Crystal & Case & Method & Remark & Effective correlation energy U_eff [eV] \\
\hline
amorphous InGaZnO4 (quenching rate = 270 K/ps) containing one interstitial O2 molecule & mean over sites beside voids & hybrid DFT (HSE06) & a learned potential made the glass; not checked against measurements, and a related check on crystals missed & 0.43 \\